DFT results

r2SCAN ΔSCF run on amorphous InGaZnO4 of low density (4.75 g/cm³), O atom (neighbours Ga at 1.83 Å (which has 4 O), Zn at 2.03 Å (4 O), In at 2.08 Å (4 O); 2.61 Å from the defect) at interstitial H (charge -1; as H on metal; nearest metals Zn at 1.7 Å, In at 2.1 Å, Zn at 2.9 Å, In at 2.9 Å and Ga at 3.3 Å) (remark: not checked against measurements; a learned potential made the glass; usually not the lowest form at this charge; without the cell's charged background, about 0.2 eV higher per unit of positive charge) finished: core-level O 1s binding-energy shift (relative to its element's mean in the defect-free film) = -0.57 eV
PBEsol ΔSCF on r2SCAN geometries run on bixbyite In2O3, F_i–Ge_In pair, charge 0, on the In site with 6 O at 2.18 Å, atom: O with 1 Ge at 1.94 Å and 3 In at 2.18 to 2.29 Å, 1.9 Å from the defect (remark: such values missed their lab check) finished: core-level O 1s binding-energy shift (relative to the perfect crystal) = 0.36 eV
PBEsol ΔSCF on r2SCAN+rVV10 geometries run on clean (111) surface of aluminum, O atom (in MoO2; bonded to Mo, and to 2 Al of the surface; one of 2 alike) of the adsorbed product of the step MoO2Cl* → MoO2* + Cl* (earlier: MoO2Cl2 dissociates at its bond to Cl), adsorbate coverage of 0.91 per nm² (remark: not checked against measurements; the product may have lower forms) finished: core-level O 1s binding-energy shift (relative to O bonded to Mo in gaseous MoO2Cl2, after adding the adsorbate-free surface's work function) = -4.01 eV
r2SCAN ΔSCF on r2SCAN+rVV10 geometries run on bare NiAl(110), O atom (bonded to C, and to Al of the surface) of intact adsorbed HCOOH, coverage 1.08 per nm² (remark: not checked against measurements) finished: core-level O 1s binding-energy shift (relative to O bonded to C in gaseous HCOOH, after adding the adsorbate-free surface's work function) = -3.45 eV, initial-state part of the O 1s shift (relative to O bonded to C in gaseous HCOOH, after adding the adsorbate-free surface's work function) = 0.26 eV, final-state (screening) part of the O 1s shift (relative to O bonded to C in gaseous HCOOH, after adding the adsorbate-free surface's work function) = -3.71 eV
PBEsol ΔSCF on HSE06+D3(BJ) geometries run on amorphous HfO2 on single-layer MoS2, O atom (bonded to 1 O at 1.44 Å and 3 Hf at 2.29 to 2.32 Å; 1.4 Å from the defect's centre; 3.2 Å into the amorphous HfO2 from the interface) at an O dangling bond (backed by one Hf) (charge +1; 2.4 Å into the amorphous HfO2 from the interface) in a stack (remark: atoms' shifts narrowly missed their lab check; one small model of the interface; atoms move off their sites) finished: core-level O 1s binding-energy shift (relative to the mean line inside the amorphous HfO2 without the defect) = 2.63 eV, initial-state part of the O 1s shift (relative to the mean line inside the amorphous HfO2 without the defect) = 2.56 eV, final-state (screening) part of the O 1s shift (relative to the mean line inside the amorphous HfO2 without the defect) = 0.07 eV
HSE06 ΔSCF on r2SCAN geometries run on am-Ga2O3, O atom (of a hydroxyl; neighbours Ga at 1.85 Å (which has 4 O), Ga at 2.10 Å (5 O); H at 0.978 Å; 0.98 Å from the defect) at interstitial H (charge -1; as a hydroxyl; nearest metals Ga at 2.4 Å, Ga at 2.6 Å, Ga at 2.7 Å, Ga at 2.8 Å and Ga at 2.9 Å) (remark: a learned potential made the glass; metals trap two of the electrons, and in HSE06 such forms are almost never as stable as charge +1; includes a lasting rearrangement of the glass; without the cell's charged background, about 0.2 eV higher per unit of positive charge) finished: core-level O 1s binding-energy shift (relative to its element's mean in the defect-free film) = 0.57 eV
HSE06 ΔSCF on r2SCAN geometries run on non-crystalline Ga-Zn oxide of metal composition Ga:Zn = 1:1, O atom (neighbours Ga at 1.84 Å (which has 4 O), Zn at 1.92 Å (4 O), Zn at 2.10 Å (4 O), Zn at 2.21 Å (4 O); 2.52 Å from the defect) at interstitial H (charge -1; as H on metal; nearest metals Zn at 1.7 Å, Zn at 1.8 Å, Ga at 2.5 Å, Zn at 3.1 Å and Ga at 3.3 Å) (remark: not checked against measurements; a learned potential made the glass; usually not the lowest form at this charge; without the cell's charged background, about 0.2 eV higher per unit of positive charge) finished: core-level O 1s binding-energy shift (relative to its element's mean in the defect-free film) = -0.56 eV
r2SCAN ΔSCF run on non-crystalline In-Zn oxide of metal composition In:Zn = 1:5, O atom (of a hydroxyl; neighbours Zn at 1.96 Å (which has 4 O), Zn at 2.03 Å (4 O), In at 2.46 Å (4 O); H at 0.976 Å; 0.98 Å from the defect) at interstitial H (charge -1; as a hydroxyl; nearest metals Zn at 2.3 Å, Zn at 2.4 Å, Zn at 2.4 Å, Zn at 2.5 Å and In at 2.8 Å) (remark: a learned potential made the glass; it may ionize in a larger cell; metals trap two of the electrons, and in HSE06 such forms are almost never as stable as charge +1; without the cell's charged background, about 0.2 eV higher per unit of positive charge) finished: core-level O 1s binding-energy shift (relative to its element's mean in the defect-free film) = 1.09 eV
HSE06 ΔSCF on r2SCAN geometries run on monoclinic ZrO2 (P21/c), Sb_Zr defect, charge +1, atom: O with 3 Zr at 2.10 to 2.18 Å and 1 Sb at 2.62 Å, 2.6 Å from the defect (remark: such values missed their lab check) finished: core-level O 1s binding-energy shift (relative to the same site in the perfect crystal) = -0.31 eV, core-level O 1s binding-energy shift (relative to the mean over O's sites in the perfect crystal) = -0.06 eV
PBEsol ΔSCF on r2SCAN geometries run on rutile GeO2 (P42/mnm), H_i–N_O pair, charge 0, atom: O with 3 Ge at 1.89 to 1.94 Å, 2.0 Å from the defect (remark: such values missed their lab check) finished: core-level O 1s binding-energy shift (relative to the perfect crystal) = 0.06 eV
r2SCAN ΔSCF on r2SCAN+rVV10 geometries run on clean (010)-oriented NiSi surface (Pnma convention, b shorter than a and c), O atom (in OH; bonded to H, and to Si of the surface; donating an H bond to O) of reacted EtCOOH (split into C3H5O (on Ni and Si) and OH (on Si)), adsorbate coverage of 0.89 per nm² (remark: not checked against measurements; the thin slab distorts; the surface is metastable, as it has a lower form; other products may be lower) finished: core-level O 1s binding-energy shift (relative to O bonded to H and C in gaseous EtCOOH, after adding the adsorbate-free surface's work function) = -4.04 eV, initial-state part of the O 1s shift (relative to O bonded to H and C in gaseous EtCOOH, after adding the adsorbate-free surface's work function) = -0.97 eV, final-state (screening) part of the O 1s shift (relative to O bonded to H and C in gaseous EtCOOH, after adding the adsorbate-free surface's work function) = -3.07 eV
LAK ΔSCF on r2SCAN geometries run on non-crystalline In-Ga oxide of metal composition In:Ga = 3:1, O atom (neighbours Ga at 1.92 Å (which has 4 O), In at 2.15 Å (5 O), In at 2.22 Å (6 O), In at 2.23 Å (6 O); 2.71 Å from the defect) at an O vacancy holding one H (charge +1; as H on metal; the missing O was bonded to 2 In and 2 Ga; nearest metals Ga at 2.0 Å, In at 2.1 Å, Ga at 2.3 Å, In at 2.7 Å and Ga at 3.3 Å) (remark: not checked against measurements; a learned potential made the glass; without the cell's charged background, about 0.2 eV higher per unit of positive charge) finished: core-level O 1s binding-energy shift (relative to its element's mean in the defect-free film) = 0.44 eV
r2SCAN ΔSCF run on alpha-quartz SiO2, S_O–Al_Si pair, charge -1, atom: O with 1 Si at 1.58 Å and 1 Al at 1.73 Å, 1.7 Å from the defect (remark: such values missed their lab check) finished: core-level O 1s binding-energy shift (relative to the perfect crystal) = -2.29 eV, initial-state part of the O 1s shift (relative to the perfect crystal) = -2.09 eV, final-state (screening) part of the O 1s shift (relative to the perfect crystal) = -0.20 eV
PBEsol ΔSCF on r2SCAN+rVV10 geometries run on clean (100)-oriented TiN surface, O atom (bonded to C, and to Ti of the surface) of intact adsorbed HCOOH, adsorbate coverage of 0.86 per nm² (remark: not checked against measurements; at best metastable, as a reacted form is lower) finished: core-level O 1s binding-energy shift (relative to O bonded to C in gaseous HCOOH, after adding the adsorbate-free surface's work function) = -3.46 eV
HSE06 ΔSCF run on amorphous Y2O3/amorphous SiO2 heterostructure, O atom (bonded to 2 Si at 1.60 Å with an angle of 138°; 6.1 Å into the amorphous SiO2 from the interface) in a stack (remark: atoms' shifts narrowly missed their lab check; one small model of the interface; includes this model's interface dipole) finished: core-level O 1s binding-energy shift (relative to the mean line inside the amorphous Y2O3) = 3.68 eV
PBEsol ΔSCF on r2SCAN geometries run on rutile SnO2 (P42/mnm), H_i defect, charge +1, atom: O with 1 H at 0.99 Å and 3 Sn at 2.19 to 2.21 Å, 1.0 Å from the defect (remark: such values missed their lab check) finished: core-level O 1s binding-energy shift (relative to the perfect crystal) = 2.39 eV
r2SCAN ΔSCF run on amorphous 5:1:6 indium-gallium-zinc oxide, O atom (of a hydroxyl; neighbours Zn at 2.03 Å (which has 6 O), In at 2.16 Å (5 O); H at 0.968 Å; 0.97 Å from the defect) at interstitial H (charge -1; as a hydroxyl; nearest metals Zn at 2.5 Å, In at 2.6 Å, In at 2.6 Å, Ga at 2.7 Å and Zn at 2.9 Å) (remark: a learned potential made the glass; it may ionize in a larger cell; metals trap two of the electrons, and in HSE06 such forms are almost never as stable as charge +1; without the cell's charged background, about 0.2 eV higher per unit of positive charge) finished: core-level O 1s binding-energy shift (relative to its element's mean in the defect-free film) = 0.51 eV
PBEsol ΔSCF on HSE06 geometries run on SiO2 on Si(001) under 1.5% biaxial tension, O atom (bonded to 2 Si at 1.65 to 1.66 Å with an angle of 142°; 0.3 Å into the Si from the interface) in a stack (remark: atoms' shifts narrowly missed their lab check; one small model of the interface; includes this model's interface dipole) finished: core-level O 1s binding-energy shift (relative to the mean line inside the amorphous SiO2) = -1.34 eV, initial-state part of the O 1s shift (relative to the mean line inside the amorphous SiO2) = 0.09 eV, final-state (screening) part of the O 1s shift (relative to the mean line inside the amorphous SiO2) = -1.43 eV
PBEsol ΔSCF on r2SCAN+rVV10 geometries run on bare W(110), O atom (bonded to Mo, and to 3 W of the surface) of intact adsorbed MoO2Cl2, coverage 0.88 per nm² (remark: not checked against measurements; partly dissociated, with a bond stretched by over 18%; at best metastable, as a reacted form is lower) finished: core-level O 1s binding-energy shift (relative to O bonded to Mo in gaseous MoO2Cl2, after adding the adsorbate-free surface's work function) = -2.19 eV
PBEsol ΔSCF on HSE06 geometries run on La-doped HfO2/SiO2 on Si(001), O atom (bonded to 2 Si at 1.62 to 1.82 Å and 1 La at 2.48 Å; 0.4 Å into the amorphous SiO2 from the SiO2/HfO2 interface nearest the channel's lower face) in a stack (remark: atoms' shifts narrowly missed their lab check; one small model of the interface) finished: core-level O 1s binding-energy shift (relative to the mean line inside the amorphous SiO2 on the channel's upper face) = -0.62 eV, initial-state part of the O 1s shift (relative to the mean line inside the amorphous SiO2 on the channel's upper face) = -0.24 eV, final-state (screening) part of the O 1s shift (relative to the mean line inside the amorphous SiO2 on the channel's upper face) = -0.38 eV
r2SCAN ΔSCF run on amorphous In-Ga-Zn oxide (In:Ga:Zn = 3:1:1), O atom (neighbours Zn at 1.99 Å (which has 4 O), In at 2.14 Å (6 O), In at 2.23 Å (6 O), In at 2.35 Å (6 O)), defect-free, quenched sample 2 (remark: not checked against measurements; a learned potential made the glass) finished: core-level O 1s binding-energy shift (relative to its element's mean in the defect-free film) = -0.45 eV
HSE06 ΔSCF on r2SCAN geometries run on non-crystalline In-Zn oxide of metal composition In:Zn = 1:3, O atom (neighbours Zn at 1.94 Å (which has 3 O), Zn at 1.95 Å (4 O), In at 2.10 Å (6 O), Zn at 2.16 Å (4 O); 2.48 Å from the defect) at interstitial H (charge -1; as H on metal; nearest metals Zn at 1.7 Å, Zn at 1.8 Å, Zn at 2.5 Å, Zn at 2.6 Å and Zn at 3.0 Å) (remark: not checked against measurements; a learned potential made the glass; usually not the lowest form at this charge; includes a lasting rearrangement of the glass; without the cell's charged background, about 0.2 eV higher per unit of positive charge) finished: core-level O 1s binding-energy shift (relative to its element's mean in the defect-free film) = -0.49 eV
r2SCAN ΔSCF run on HfZrO4 (Pc), vacancy of Hf, polar orthorhombic phase, Hf and Zr in alternate (001) planes, charge -2, atom: O with 1 O at 1.48 Å and 1 Zr at 2.13 Å, 1.7 Å from the defect (remark: such values missed their lab check) finished: core-level O 1s binding-energy shift (relative to the same site in the perfect crystal) = 1.12 eV, core-level O 1s binding-energy shift (relative to the mean over O's sites in the perfect crystal) = 0.90 eV, initial-state part of the O 1s shift (relative to the same site in the perfect crystal) = 1.01 eV, final-state (screening) part of the O 1s shift (relative to the same site in the perfect crystal) = 0.11 eV
PBEsol ΔSCF on HSE06+D3(BJ) geometries run on amorphous Al2O3 on single-layer WSe2, O atom (bonded to 4 Al at 1.78 to 2.05 Å; 3.1 Å into the amorphous Al2O3 from the interface) in a stack (remark: atoms' shifts narrowly missed their lab check; one small model of the interface) finished: core-level O 1s binding-energy shift (relative to the mean line inside the amorphous Al2O3) = -0.46 eV, initial-state part of the O 1s shift (relative to the mean line inside the amorphous Al2O3) = -0.43 eV, final-state (screening) part of the O 1s shift (relative to the mean line inside the amorphous Al2O3) = -0.03 eV